DFT results

Sn on Ga's site with added H near the interface of amorphous Al2O3 on β-Ga2O3(-201), 7.0 Å into the β-Ga2O3 from interface 1 / DFT-HSE06 (remark: one site in one model; shallow levels aren't counted; its depth differs with its charge) / stable charge across the gap of β-Ga2O3 2 e